r²SCAN predicts that Heusler LuCu₂In (Fm3̄m) has a r2SCAN-calculated λ × mean-squared phonon energy of 56 meV² and a logarithmic average phonon frequency ω_log in r2SCAN of 11.0 meV. r²SCAN gives Li3Pd2H (P-3m1) a r2SCAN-calculated λ × mean-squared phonon energy of 100 meV², a logarithmic average phonon frequency ω_log in r2SCAN of 17.4 meV and a thermodynamic critical field μ₀H_c(T = 0 K) of 0 mT. r²SCAN predicts that ScBe₂P₂ (P3̄m1) has a r2SCAN-calculated λ × mean-squared phonon energy of 444 meV² and a logarithmic average phonon frequency ω_log of 29.9 meV.